Simulation summary

HSE06 run on hafnium zirconate (HfZrO₄) [P1̄] finished: electronic permittivity = 4.40, refractive index = 2.10, birefringence = 0.080, reflectance below the gap = 0.126, electronic polarisability = 8.88 Å³ per formula unit
HSE06 + spin-orbit coupling run on Cu₂CdSnTe₃Se [Cm], hole carriers finished: highest power factor over relaxation time (with a coefficient of at least 100 microvolt per K, 300 K) = 4.6 ×10¹⁰ W/(m K² s), highest power factor over relaxation time (with a coefficient of at least 100 microvolt per K, 600 K) = 17 ×10¹⁰ W/(m K² s), highest power factor over relaxation time (with a coefficient of at least 100 microvolt per K, 900 K) = 35 ×10¹⁰ W/(m K² s)
r²SCAN+U and HSE06 run on NaYNiWO₆ [P2₁] finished: elastic constant (C46) = -0.5 GPa
r²SCAN run on WMo3 [Fm-3m] finished: highest mode slope = 1.2 cm-1/GPa, highest mode Gruneisen parameter = 1.53, least Gruneisen parameter of modes from 50 cm-1 = 1.53, bulk modulus = 286 GPa